{"compound": "SnGeS4", "space_group": "I41/a", "system": "sheet, 1 layer", "method": "r²SCAN+D3(BJ)", "effective mass of electrons [m0]": 0.32}